First-principles data

Fe2O3 (space group R-3c, No. 167), (10-11) slab, 5.8 Å film | PBEsol | mean distance to the nearest neighbour 1.811 Å | distance between the film's outermost nuclei 5.406 Å | shortest distance between two atoms 1.763 Å